Computed values

coherent Os film on TiN(111) whose next N plane is entirely O, 2 monolayers by r2SCAN+rVV10 (remark: an idealized termination) → work function 4.99 eV, shortest interfacial bond length to substrate O 2.09 angstrom, average Bader charge of the first-layer atoms 0.31 e, abs(μ_spin) per atom (Hirshfeld, top layer) 0.00 μB, d-band center of the topmost atomic layer (EF = 0) -1.67 eV
hydrogen transfer from HCN* to the Sc/Si-terminated ScSi(010) surface (c < a < b axis convention) to give CN* and H* by rev-vdW-DF2 (remark: this method missed its lab check; the program warned about an electronic state) → activation energy from the adsorbed reactant 0.55 eV, ETS − E(gas-phase reactant) -1.23 eV
Si(001)–Si₄O₅N₂ interface, Si dangling bond (backed by two N and one O) with added F (charge 0; 4.1 Å into the amorphous Si4O5N2 from the interface; nearest its centre are F at 0.8 Å, Si at 0.8 Å and O at 1.9 Å) in a stack by PBEsol on HSE06 geometries (remark: atoms' shifts narrowly missed their lab check; one small model of the interface) → initial-state contribution to the defect-induced O 1s binding-energy shift of an atom 3.8 Å from the defect's center 0.01 eV, change in Si 2p binding energy on introducing the defect (initial-state model, single atom, lower in value of 2 kinds of site 3.8 Å from the defect centre) 0.01 eV, change in Si 2p binding energy on introducing the defect (initial-state model, single atom, higher in value of 2 kinds of site 3.8 Å from the defect centre) 0.08 eV, initial-state contribution to the defect-induced N 1s binding-energy shift of an atom 3.9 Å from the defect's center -0.01 eV, initial-state contribution to the defect-induced Si 2p binding-energy shift of an atom 4.3 Å from the defect's center -0.03 eV
nitrogen interstitial at the Σ75 asymmetric grain boundary (3 4̄ 0)/(2 1̄1 10) in face-centered cubic copper, misorientation angle 52.2°, site ranked 64 of 90 from the most stable by a learned potential, 1.04 solute atoms per nm² by r2SCAN (remark: not checked against measurements) → E_seg relative to the most stable site in bulk Cu (negative if bound) -0.28 eV
bare wurtzite ZnO(10-10), reaction Zn(OiPr)2* + 2 H* (on O) → Zn vacancy holding 2 H + Zn(OiPr)2(g) at a top Zn atom (originally bonded to 3 O), 1.34 nm² cell by ωB97M-V//r2SCAN+rVV10 (remark: not checked against measurements) → etch product desorption energy 4.03 eV
amorphous InZnO_x (In/Zn = 1/3), Zn atom (neighbours O at 1.90, 1.91 and 1.99 Å; H at 1.70 Å; nearest metal Zn at 2.78 Å; 1.7 Å from the defect) at an O vacancy holding two H (charge +1; as two H on metals; the missing O was bonded to 2 In and 2 Zn; nearest metals Zn at 1.8 Å, Zn at 2.4 Å, In at 2.5 Å, In at 2.6 Å and Zn at 2.7 Å) by HSE06 on r2SCAN geometries (remark: a learned potential made the glass; the structure isn't a minimum in HSE06; this form is never the stable one in HSE06) → l = 0 component of the spin population in the atom's PAW augmentation sphere -0.016 electrons, spin-up minus spin-down p occupancy of the atom's PAW sphere 0.014 electrons, d contribution to the atomic spin moment inside the PAW sphere 0.073 electrons
amorphous InGaZnO_x (In/Ga/Zn molar ratio 2/3/1), O atom (bonded to 2 In and 1 Ga; 3.20 Å from the defect) at interstitial H (charge -1; as H on metal; nearest metals Ga at 1.8 Å, In at 2.0 Å, Ga at 2.8 Å, Ga at 3.0 Å and Ga at 3.2 Å) by HSE06 on r2SCAN geometries (remark: such values missed their lab check; a learned potential made the glass; usually not the lowest form at this charge) → ¹⁷O quadrupolar coupling constant C_Q 5.42 MHz
amorphous InGaZnO₄ cooled from the melt at 3 K/ps, Ga atom (bonded to 4 O; 3.00 Å from the defect) at an O vacancy (charge 0; the missing O was bonded to 1 Ga and 2 Zn; nearest metals Ga at 1.4 Å, Zn at 1.8 Å, Zn at 1.9 Å, Ga at 2.9 Å and Ga at 3.0 Å) by LAK on r2SCAN geometries (remark: such values missed their lab check; a learned potential made the glass) → gallium-71 quadrupolar coupling C_Q 20.4 MHz
monoclinic ZrO2 (space group P21/c), N on O's site next to a vacancy of O, charge 0, spin 1/2, on the O site with 4 Zr at a mean 2.21 Å and the O site with 3 Zr at a mean 2.09 Å, about C1 symmetry, nucleus: Zr with 5 O at 2.09 to 2.18 Å and 1 N at 2.12 Å, 4.14 Å from the atom with the most spin by DD-PBE0 on HSE06 geometries → atomic spin population (Voronoi partitioning) 0.172 electrons
reaction MoH₆(g) + e⁻ → MoH₅⁺(g, rearranged) + H⁻(g) + e⁻ by B2GP-PLYP-D3(BJ)//ωB97X-D3(BJ) (remark: not checked against measurements) → 0 K thermochemical threshold energy 9.46 eV
thermal Mo ALD on Mo(110) with MoHCp(CO)3 as the precursor and NH₃ as the co-reactant, doses: 10 Pa for 2 s then 100 Pa for 10 s, with 5 s purges by a mean-field microkinetic model on r2SCAN+rVV10//rev-vdW-DF2 (worse than guessing on published processes) (remark: this model missed its lab check; the model has no sink for the precursor's carbon, so any that stays limits growth; no growth of Mo, with solid C favoured; that may be false, as this functional puts deposition too far uphill; not yet steady) → net growth per cycle of molybdenum at a deposition temperature of 200 °C 0.013 atoms/nm²
Pd₃In (space group #221), (111) top surface, current along [10-1], single crystal with fully diffuse surfaces by r2SCAN + a Boltzmann size-effect model (remark: not checked against measurements; its bulk resistivity comes from a calculation that missed its lab check) → thin-film resistivity at 295 K and 5 nm thickness 20.1 μΩ cm, thin-film resistivity at 295 K and 10 nm thickness 15.3 μΩ cm, thin-film resistivity at 295 K and 20 nm thickness 12.7 μΩ cm
interstitial O in amorphous In-Ga-Zn oxide (In:Ga:Zn = 10:1:1), at a site where it rests at charge 0 as a peroxide ion, with O bonded to In at 2.18 Å, In at 2.26 Å, and O bonded to In at 2.16 Å, In at 2.22 Å by HISS (remark: a learned potential made the glass; not checked against measurements, and a related check on crystals missed; a single hole may be bound too weakly; one site in one model) → effective two-electron correlation energy (U_eff) -0.76 eV
InP (F-43m) with Ge on 1.56% of the In sites (3.1×10²⁰ cm⁻³), periodic array of neutral dopants, at the undoped r2SCAN+rVV10 lattice, no spin-orbit coupling by TASK on r2SCAN geometries (remark: not checked against measurements; its carriers are neither clearly free nor bound) → host-core-aligned shift of the valence band maximum (VBM) with doping -0.015 eV, spectral weight PKm(k) of the valence band edge state 99 %, Ge character of the VBM 0.1 %, valence band edge spin splitting (minority minus majority) 0.006 eV
gas-phase silylation Pt(MeCp)(CH3)3 + SiH4 → Pt(MeCp)(SiH3)(CH3)2 + CH4 by r2SCAN-D4 on a saddle from the learned potential OrbMol-v2 (remark: not checked against measurements; DFT didn't confirm this saddle) → electronic energy of the singlet transition state relative to the separated reactants 109.1 kJ/mol
otherwise H-covered Si(001)-2×1, with its top two layers of Ge, reaction Cl* + H* → HCl(g) (recombinative desorption) at the two atoms of one dimer (Ge-Cl and Ge-H), 2.36 nm² cell by RPBE//r2SCAN+rVV10 (remark: r2SCAN+rVV10 missed its lab check on barriers) → Ea 1.55 eV, ΔE‡_rev (adsorbed products) 0.10 eV, maximum uphill energy along the full pathway through desorption, from any state to any later one 1.55 eV
gas-phase dissociative ionization e⁻ + Mg(NH2)(OiPr) → Mg(NH2) + OiPr⁺ (rearranged) + 2 e⁻ by B2GP-PLYP-D3(BJ)//ωB97X-D3(BJ) (remark: not checked against measurements) → 0 K thermochemical threshold energy 9.78 eV
isolated system of one neutral calcium atom and one neutral zinc atom, lowest electronic state found, relative to the separate atoms by scalar-relativistic Hartree-Fock (remark: not checked against measurements) → energy relative to the separated atoms at R = 3 Å 0.517 eV, energy relative to the separated atoms at R = 3.25 Å 0.302 eV
N2H4 adsorbed on bare rutile TiO2(110), coverage 0.87 per nm², intact by rev-vdW-DF2//r2SCAN+rVV10 (remark: depends on the slab's thickness) → adsorption energy (negative if bound) -1.79 eV
the reaction SiH4* → SiH3* + H* on Rh(111) precovered with 7.0 Cl per nm², 1.01 nm² cell by rev-vdW-DF2 (remark: not checked against measurements; an adsorbed state may be short-lived; it may split as it lands) → reaction energy relative to isolated adsorbed species, without coadsorbate interactions -0.14 eV
clean InAs (110), reaction Ga (adatom) + In (top layer) → Ga (top layer) + In (adatom) (an adatom's exchange into the top layer), 1.57 nm² cell by r2SCAN+rVV10 (remark: not checked against measurements) → Ea 0.90 eV, reverse barrier 1.25 eV
gas-phase dissociative ionization e⁻ + iPr-amd → CH3CHNC(CH3)NCH(CH3)2⁺ + CH3 + 2 e⁻, parent molecule: the neutral radical of the N,N'-diisopropylacetamidinato ligand by PBE0-D3(BJ)//ωB97X-D3(BJ) (remark: not checked against measurements) → 0 K thermochemical threshold energy 8.95 eV
amorphous InGaZnO_x (In/Ga/Zn molar ratio 1/3/6), O atom (bonded to 1 Ga and 3 Zn; 2.96 Å from the defect) at an O vacancy holding one H (charge -1; as H on metal; the missing O was bonded to 1 In, 1 Ga and 1 Zn; nearest metals Ga at 2.1 Å, Zn at 2.3 Å, Zn at 3.1 Å, In at 3.4 Å and Zn at 3.5 Å) by r2SCAN (remark: such values missed their lab check; a learned potential made the glass; it may ionize in a larger cell; metals trap two of the electrons, and in HSE06 such forms are almost never as stable as charge +1) → ¹⁷O quadrupolar coupling constant C_Q -1.58 MHz, asymmetry parameter η of the electric field gradient tensor 0.14
an adatom of Fe on free-standing monolayer 2H-WSe2 by r2SCAN+rVV10 (remark: not checked against measurements) → formation energy for charge state q = 0, with μ_Fe from body-centered cubic Fe 3.59 eV